formula, space group, system, functional, calculated band gap [eV]
MgH2OCl2, Pnma, "(001) surface, 11.3 Å film", HSE, 3.74